Computed values

According to r2SCAN+rVV10, orthorhombic Ni$_3$Sb$_3$V$_2$ (space group Imm2) has a V/N of 18 Å^3/atom.

According to r2SCAN meta-GGA, triclinic Ge$_4$OsP$_4$ (space group P1) has a V/N of 18 Å^3/atom.

At the r2SCAN+rVV10 level, trigonal CuGaP$_2$S$_6$ (space group P$\bar{3}$1c) shows a density of 3.34 g cm⁻³ and a cohesive energy E$_c$ of 3.66 eV per atom.

At the r2SCAN meta-GGA level, orthorhombic BaLu$_2$O$_4$ (space group Pnma) shows a heat of formation of -3.6 eV per atom.

At the GGA-PBE level, cubic cobalt zirconium hexafluoride shows a maximum on-site magnetic moment of 2.59 μ_B and a μ_0M_s of 0.00 T.

According to GGA-PBE, Sc3Ni4Si2B2 (space group Immm) has a density of 5.24 g cm⁻³, a signed distance to the hull of all other phases (positive above) of 148 meV per atom, a cohesive energy E$_c$ of 5.47 eV per atom and a DOS at the Fermi level of 0.55 per eV per atom.

At the r2SCAN meta-GGA level, orthorhombic rhenium(IV) oxide (space group Pbcn) shows a density of 11.61 g cm⁻³, a signed distance to the hull of all other phases (positive above) of -76 meV per atom and a cohesive energy E$_c$ of 6.05 eV per atom. When it is measured, the density is 11.4 g/cm³ (orthorhombic, high-temperature form).

According to r2SCAN meta-GGA, AlCHf$_2$ MAX phase has a heat of formation of -0.8 eV per atom.

At the r2SCAN meta-GGA level, orthorhombic nickel(II) chromate (space group Cmcm) shows a heat of formation of -1.7 eV per atom.

At the r2SCAN+rVV10 level, orthorhombic CuKS (space group Cmcm) shows a V/N of 24 Å^3/atom.

At the GGA-PBE level, defect chalcopyrite CdAl2Se4 (space group I-4) shows a heat of formation of -0.8 eV per atom.

At the r2SCAN meta-GGA level, cubic AlF$_3$Rb (space group Fm$\bar{3}$m) shows a magnetic moment of 0.0 Bohr magnetons per atom.

At the r2SCAN meta-GGA level, tetragonal C$_4$CrV$_4$ (space group I4/m) shows a magnetic moment of 0.0 Bohr magnetons per atom.

According to r2SCAN meta-GGA, orthorhombic CrLaOSe$_2$ (space group Pnma) has a density of 6.21 g cm⁻³, a signed distance to the hull of all other phases (positive above) of -36 meV per atom and a cohesive energy E$_c$ of 5.23 eV per atom.

At the r2SCAN+rVV10 level, TlYS2 (space group R-3m) shows a V/N of 26 Å^3/atom.

At the r2SCAN meta-GGA level, monoclinic Fe$_5$Li$_2$S$_8$ (space group P2) shows a magnetic moment of 0.3 Bohr magnetons per atom.

According to r2SCAN+rVV10, Li2RhCdSn (space group R3m) has a density of 7.00 g cm⁻³, a cohesive energy E$_c$ of 3.17 eV per atom and a DOS at the Fermi level of 0.344 per eV per atom.

According to r2SCAN+rVV10, orthorhombic AgCs$_3$Ge$_4$ (space group Pmmn) has a magnetic moment of 0.0 Bohr magnetons per atom.

According to HSEsol, PbCu2S2 (space group I4/mmm) has a calculated minimum direct energy gap of 0.91 eV, a density of 7.62 g cm⁻³ and a signed distance to the hull of all other phases (positive above) of 36 meV per atom.

At the HSE06 hybrid DFT level, Na2ZnS2 (space group P-4m2) shows a heat of formation of -1.0 eV per atom.

According to HSEsol, cubic Cs$_3$S$_3$Sb (space group P2$_1$3) has a magnetic moment of 0.0 Bohr magnetons per atom.

According to HSE06 hybrid DFT, rhombohedral Br$_6$LiNb (space group R$\bar{3}$) has a calculated E$_{gap}$ of 2.1 eV.

At the GGA-PBE level, orthorhombic AgLi$_2$NaS$_2$ (space group Ibam) shows a calculated minimum direct energy gap of 2.73 eV.

At the r2SCAN+rVV10 level, monoclinic LaNi$_2$O$_6$Sb (space group C2/m) shows a maximum on-site magnetic moment of 1.63 μ_B, a μ_0M_s of 0.00 T and an energy gain of the FM state over the most stable alternative spin configuration of -2 meV per magnetic atom.

According to HSE06 hybrid DFT, GeBr (space group P-3m1) has a calculated E$_{gap}$ of 0.9 eV.

According to optB86b-vdW, hexagonal antimony(V) chloride (space group P6$_3$/mmc) has a crystal lattice energy of 83.2 kJ mol⁻¹.

According to GGA-PBE, CaMgSn (space group Pnma) has a bulk modulus of 41 GPa.

According to GGA-PBE, triclinic Lu$_2$O$_{12}$Pb$_3$Te$_2$ (space group P1) has a magnetic moment of 0.0 Bohr magnetons per atom.

According to r2SCAN meta-GGA, ScSbO4 (space group I41/a) has a magnetic moment of 0.0 Bohr magnetons per atom.

According to r2SCAN+U, Ag2Mn3O8 (space group C2/m) has a heat of formation of -1.3 eV per atom.

According to r2SCAN+rVV10, cubic I$_6$Rb$_2$Re (space group Fm$\bar{3}$m) has a magnetic moment of 0.0 Bohr magnetons per atom.

At the r2SCAN+rVV10 level, GdBiI6 (space group R3) shows a maximum on-site magnetic moment of 7.01 μ_B, a μ_0M_s of 0.24 T and an energy gain of the FM state over the most stable alternative spin configuration of 0.0 meV per magnetic atom.